Simulation summary

Within HSEsol, cubic RbMnF3 is found to have a theoretical band gap of 5.3 eV.